First-principles data

Task: estimate the PET-OMAD-S (machine-learned potential) result for HfPd2 (I4/mmm) (ε_biax = +0.8% in the (001) plane).
Answer: strain energy Es 1.527 meV per atom and average in-plane stress (tensile positive) 1.849 GPa

Task: estimate the PET-OMat-S (machine-learned potential) result for Fe2PtNi (Pmmm) (ε_biax = +3% in the (010) plane).
Answer: strain energy Es 13.82 meV per atom and average in-plane stress (tensile positive) 5.384 GPa

Q: What does PET-OMat-S (machine-learned potential) give for GeSi2N4 (P2_1/m) ((100) plane strained biaxially by +1%, remaining dimensions unchanged)?
A: The strain energy Es is 3.512 meV per atom and the average in-plane stress (tensile positive) is 4.907 GPa.

Q: What does DFT-r2SCAN give for Ga2AlSb3 (Pm) (-1% uniaxial strain along [001])?
A: The strain energy Es is 0.959 meV per atom and the σ (uniaxial, tension positive) is -1.032 GPa.

Q: What does DFT (LDA) give for BaHfN2 (R3m) ((0001) plane strained biaxially by +2.4%, remaining dimensions unchanged)?
A: The strain energy Es is 15.03 meV per atom and the average in-plane stress (tensile positive) is 5.080 GPa.

Q: What does PET-OMat-S (machine-learned potential) give for La-123 (Ba2LaCu3O7) (ε_biax = -3% in the (001) plane)?
A: The strain energy Es is 20.99 meV per atom and the average in-plane stress (tensile positive) is -8.276 GPa.

Q: What does PET-OMAD-S (machine-learned potential) give for a 2D sheet of YCl3 (biaxially strained in plane by +1.5%)?
A: The strain energy Es is 1.736 meV per atom and the average in-plane stress σ2D (+ tensile, − compressive) is 0.348 N/m.

Q: What does MACE-MPA-0 (machine-learned potential) give for Si2N2O (Cmc2_1) (ε_biax = +3.6% in the (010) plane)?
A: The strain energy Es is 34.17 meV per atom and the average in-plane stress (tensile positive) is 12.21 GPa.

Q: What does PET-OMat-S (machine-learned potential) give for Ru2IrNi (Pmm2) (ε = +1.5% along [100], all other strain components zero)?
A: The strain energy Es is 4.119 meV per atom and the σ (uniaxial, tension positive) is 6.405 GPa.

Q: What does SevenNet-l3i5 (machine-learned potential) give for VNbO4 (Pmmm) (ε_biax = +1.5% in the (001) plane)?
A: The strain energy Es is 6.450 meV per atom and the average in-plane stress (tensile positive) is 5.776 GPa.

Q: What does DFT-PBE give for Ba2PbSnO6 (P4/mmm) (+1.5% biaxial strain in the (001) plane)?
A: The strain energy Es is 4.792 meV per atom and the average in-plane stress (tensile positive) is 3.385 GPa.

Task: estimate the MACE-MPA-0 (machine-learned potential) result for Ni4GeSi3 (R3) (+1.5% biaxial strain in the (0001) plane).
Answer: strain energy Es 3.607 meV per atom and average in-plane stress (tensile positive) 3.208 GPa

Task: estimate the vdW-DF-C09 result for ordered Mg0.5Zn0.5O (P3m1) (ε_biax = +3% in the (0001) plane) (remark: doubtful: it relaxed to a cell whose proportions differ from the given one's by over 8%).
Answer: strain energy Es -3.349 meV per atom and average in-plane stress (tensile positive) -8.373 GPa

Task: estimate the Tersoff (force field) result for ordered Ge0.3Si0.7 (R3m) (ε_biax = +1.5% in the (0001) plane).
Answer: strain energy Es 5.879 meV per atom and average in-plane stress (tensile positive) 2.962 GPa

Task: estimate the DFT-PBEsol result for cuprite Cu2O (ε = +3% along [111], all other strain components zero).
Answer: strain energy Es 3.016 meV per atom and σ (uniaxial, tension positive) 3.889 GPa

Q: What does PET-OMat-S+D3(BJ) (machine-learned potential) give for Ba2SrTi3O9 (P4mm) (+1.6% biaxial strain in the (001) plane)?
A: The strain energy Es is 5.722 meV per atom and the average in-plane stress (tensile positive) is 4.459 GPa.